Computed values

r2SCAN meta-GGA run on terbium osmium boride (TbOsB2) [Pnma, #62], (100) facet finished: surface energy = 2.4 J/m²
r²SCAN+rVV10 run on Ta3Te4 [P63/m], (12-30) surface finished: surface energy = 0.8 J/m²
r2SCAN meta-GGA run on indium gallium telluride (InGaTe) [P3m1, #156], (02-21) facet finished: surface energy = 0.3 J/m²
r²SCAN+rVV10 run on paraelectric P2S6Sn2(010) slab finished: surface energy = 0.3 J/m²
r²SCAN+rVV10 run on Pr-Sn-Bi compound Pr4SnBi2 [I-42d, #122], (001) facet finished: surface energy = 1.0 J/m²
r2SCAN meta-GGA run on lead titanium oxide (Pb4TiO6) [Cc, #9], (110) facet finished: surface energy = 0.3 J/m²
r²SCAN+rVV10 run on barium tin antimonide (BaSnSb2) [I4/mcm, #140], (211) facet finished: surface energy = 0.6 J/m²
r2SCAN meta-GGA run on Sc3SiN [Cmcm], (131) surface finished: surface energy = 1.5 J/m²
r²SCAN+rVV10 run on C2NaNdO6(010) slab [Pmc21, #26] finished: surface energy = 1.0 J/m²
r²SCAN+rVV10 run on AlSb [P63/mmc], (10-10) surface finished: surface energy = 0.7 J/m²
r2SCAN meta-GGA run on magnesium indium sulfide (MgIn5S8) [F-43m, #216], (111) facet finished: surface energy = 0.2 J/m²
r²SCAN+rVV10 run on magnesium cadmium selenide (MgCdSe2) [P-4m2, #115], (113) facet finished: surface energy = 0.7 J/m²
r²SCAN+rVV10 run on P2Se5(041) slab [P21/c, #14] finished: surface energy = 0.2 J/m²
r2SCAN meta-GGA run on rubidium tungsten oxide (RbW2O6) [R3m, #160], (20-25) facet (remark: perhaps lowered by a distortion) finished: surface energy = 0.7 J/m²
r²SCAN+rVV10 run on ClLiO4(011) slab [Cmcm, #63] finished: surface energy = 0.3 J/m²
r2SCAN meta-GGA run on Ta3Zn2N [P4132], (310) surface finished: surface energy = 2.7 J/m²
r²SCAN+U run on angelellite (As2Fe4O11), (10-2) facet finished: surface energy = 0.7 J/m²
r2SCAN meta-GGA run on Zr3SnO8 [P1], (111) surface finished: surface energy = 1.4 J/m²
r2SCAN meta-GGA run on Zr-Mn-Zn compound Zr6MnZn5 [P4/mmm, #123], (001) facet finished: surface energy = 1.7 J/m²
r²SCAN+rVV10 run on Ga2GeSe(113) slab [P-4m2, #115] finished: surface energy = 0.8 J/m²
r²SCAN+rVV10 run on cesium zirconium tungsten oxide (Cs2ZrW3O12) [C2, #5], (110) facet finished: surface energy = 1.0 J/m²
r²SCAN+U+rVV10 run on langasite-type Fe3O14SbSi2Sr3(11-21) slab (remark: may be polar) finished: surface energy = 1.3 J/m²
r2SCAN meta-GGA run on YScB4 [P6/mmm], (11-24) surface finished: surface energy = 2.3 J/m²
r2SCAN meta-GGA run on pyrochlore Gd2O7Ru2(110) slab finished: surface energy = 1.4 J/m²
r2SCAN meta-GGA run on praseodymium palladium germanide (Pr3Pd4Ge4) [Immm, #71], (114) facet finished: surface energy = 1.1 J/m²
r²SCAN+U run on calcium manganese tin oxide (Ca2MnSnO6) [P21/c, #14], (001) facet finished: surface energy = 1.4 J/m²
r²SCAN+rVV10 run on indium tin telluride (InSn2Te3) [P-3m1, #164], (10-12) facet finished: surface energy = 0.4 J/m²
r2SCAN meta-GGA run on MgSb2O6 [P42/mnm], (101) surface finished: surface energy = 1.6 J/m²
DFT (PBEsol) run on Sr-Au-Bi compound Sr2Au3Bi [P21/m, #11], (10-1) facet finished: surface energy = 0.6 J/m²
r²SCAN+rVV10 run on Y5HgTe4 [I4/m], (110) surface finished: surface energy = 0.8 J/m²
r²SCAN+rVV10 run on scandium palladium germanide (Sc3Pd4Ge4) [Immm, #71], (110) facet finished: surface energy = 1.6 J/m²
r2SCAN meta-GGA run on Sc-Al compound Sc5Al3 [C2/m, #12], (13-1) facet finished: surface energy = 1.4 J/m²